Pt (space group #225), freestanding (111) thin film (t = 1.13 nm), thickness: 5 atomic layers, adsorbate: O (ordered, top side only), coverage: 7.5 atoms/nm² by r2SCAN on rescaled PBEsol geometries (remark: this method missed its lab check on elements' work functions) → average work function of the top and bottom surfaces 5.95 eV